Calculated properties

Ga₄N₆ScY [Cm, no. 8], +1.6% biaxial strain in the (100) plane by DFT-r2SCAN -> harmonic average of the effective mass of holes over crystal directions 1.304 m₀, energy relative to the unstrained structure 4.523 meV per atom, average in-plane stress (tensile positive) 3.668 GPa
InGaAl4Sb6 [P3m1] by r2SCAN+D3(BJ) -> harmonic average of the effective mass of holes over crystal directions 0.169 m₀
YTaO₄ (yttrium tantalate) [I4̄m2, no. 119] by DFT-PBE -> harmonic average of the effective mass of holes over crystal directions 2.782 m₀
In₂N₆Sc₃Y [Cm, no. 8], -1.5% uniaxial strain along [100] by DFT-PBE (remark: doubtful) -> harmonic average of the effective mass of holes over crystal directions 0.598 m₀
AsGaIn₂P₂ [Imm2, no. 44] by DFT-PBEsol -> harmonic average of the effective mass of holes over crystal directions 0.106 m₀
CaHf₂O₆Sr [Pmm2, no. 25] by DFT-r2SCAN (remark: doubtful) -> harmonic average of the effective mass of holes over crystal directions 1.900 m₀
Ga₂InLuO₆ [P3̄m1, no. 164], on the lattice of ScInGa2O6 by DFT-PBE -> harmonic average of the effective mass of holes over crystal directions 2.386 m₀
3R-MoSSe [R3m, no. 160], +2% biaxial strain in the (0001) plane by GFN1-xTB (tight binding) (remark: doubtful: it relaxed to a cell whose proportions differ from the given one's by over 8%) -> harmonic average of the effective mass of holes over crystal directions 1.150 m₀, energy relative to the unstrained structure 7.770 meV per atom, average in-plane stress (tensile positive) 3.219 GPa
K4BePAs [R3m], +3.38% shear strain between [1-100] and [0001] by GLLB-SC (remark: doubtful) -> harmonic average of the effective mass of holes over crystal directions 3.528 m₀
In₂N₄ScY [Cm, no. 8] by vdW-DF-cx -> harmonic average of the effective mass of holes over crystal directions 0.565 m₀
NbO₈TaY₂ [P2, no. 3], at 12 GPa by DFT-PBEsol -> harmonic average of the effective mass of holes over crystal directions 1.807 m₀
TiSnS4 [P3m1], at 0.5 GPa by GLLB-SC -> harmonic average of the effective mass of holes over crystal directions 0.771 m₀
HfO₆Sr₂Ti [Amm2, no. 38], -2.4% biaxial strain in the (010) plane by DFT-r2SCAN -> harmonic average of the effective mass of holes over crystal directions 1.232 m₀
CoPZr [F4̄3m, no. 216] by WC -> harmonic average of the effective mass of holes over crystal directions 1.212 m₀, Hill shear modulus 89.53 GPa, Young's modulus (Voigt–Reuss–Hill average) 230.8 GPa, C11 317.1 GPa, C12 115.1 GPa
B-Nb2O5 [C2/c], +2% uniaxial strain along [010], other dimensions held by DFT-PBE -> harmonic average of the effective mass of holes over crystal directions 2.781 m₀, energy relative to the unstrained structure 2.483 meV per atom, longitudinal stress in uniaxial tension (+) or compression (−) 3.668 GPa
Hf₃O₈Ti [C222, no. 21] by DFT-PBEsol (remark: doubtful) -> harmonic average of the effective mass of holes over crystal directions 2.818 m₀
C₂HfSi [R3m, no. 160] by DFT-PBEsol (remark: doubtful) -> harmonic average of the effective mass of holes over crystal directions 1.207 m₀
Ba₂O₆TeZn [Fm3̄m, no. 225], -1% biaxial strain in the (001) plane by DFT-PBEsol (remark: doubtful) -> harmonic average of the effective mass of holes over crystal directions 1.107 m₀
In5BN6 [R3] by r2SCAN+rVV10 -> harmonic average of the effective mass of holes over crystal directions 0.742 m₀
S₃Se₅Sn₄ [Cm, no. 8], -2% biaxial strain in the (100) plane by DFT (LDA) -> harmonic average of the effective mass of holes over crystal directions 0.411 m₀, energy relative to the unstrained structure 8.161 meV per atom, average in-plane stress (tensile positive) -2.865 GPa
Mg2TiSiO6 [R3], +1.6% biaxial strain in the (10-10) plane, other dimensions held by DFT-r2SCAN -> harmonic average of the effective mass of holes over crystal directions 1.619 m₀, energy relative to the unstrained structure 5.953 meV per atom, average in-plane stress (tensile positive) 6.626 GPa
RbSrLaMoO6 [F-43m] by DFT-PBEsol (remark: doubtful) -> harmonic average of the effective mass of holes over crystal directions 2.002 m₀
Al₃As₆Ga₂In [Pm, no. 6] by DFT (LDA) -> harmonic average of the effective mass of holes over crystal directions 0.141 m₀
AlIn₂N₄Sc [I4̄, no. 82], on the lattice of In2GaAlN4 by DFT-PBEsol (remark: doubtful) -> harmonic average of the effective mass of holes over crystal directions 1.894 m₀
Br₂OSr₂ [Cmmm, no. 65] by DFT-PBE (remark: doubtful) -> harmonic average of the effective mass of holes over crystal directions 1.488 m₀
Cl₂F₂HgK₂ [I4/mmm, no. 139] by rVV10 -> harmonic average of the effective mass of holes over crystal directions 0.560 m₀
Mo₃S₄Te₄W [Pm, no. 6], +3% biaxial strain in the (001) plane, other dimensions held by rev-vdW-DF2 -> harmonic average of the effective mass of holes over crystal directions 0.991 m₀, energy relative to the unstrained structure 22.82 meV per atom, average in-plane stress (tensile positive) 5.401 GPa
Y₂WO₆ (yttrium oxytungstate) [Cmce, no. 64], on the lattice of Bi2WO6 by DFT-PBE (remark: doubtful) -> harmonic average of the effective mass of holes over crystal directions 1.797 m₀
GeO₆Si₂ [C222, no. 21] by DFT-r2SCAN (remark: doubtful) -> harmonic average of the effective mass of holes over crystal directions 2.982 m₀
Al₂O₆PbZr [P4/mmm, no. 123] by DFT-PBEsol (remark: doubtful) -> harmonic average of the effective mass of holes over crystal directions 0.459 m₀
Ag₃F₈H₄Li [R3̄m, no. 166], at 3 GPa by DFT (LDA) (remark: doubtful) -> harmonic average of the effective mass of holes over crystal directions 8.156 m₀
MoSe₄W [P3̄m1, no. 164], at 6 GPa by rev-vdW-DF2 -> harmonic average of the effective mass of holes over crystal directions 0.801 m₀